1. KZn(SO4)Cl (P21): r2SCAN meta-GGA highest vibration at Γ, without the longitudinal shift 1248 cm⁻¹, frequency of the strongest infrared line 1026 cm⁻¹, share of the strongest infrared line in the strength of all 26 %, strength of the strongest infrared line 915 km/mol per formula unit, strength per volume of all the infrared lines 24.79 km/mol per Å³